Computed values

When the vacancy-C pair (v_Si–C_Si) in beta-silicon nitride (charge -4, C1 symmetry) is calculated with HSE06 at r2SCAN's lattice (remark: the structure may be metastable in r2SCAN; further local modes may be missing), the shortest C–N bond length at the defect is 1.246 angstrom.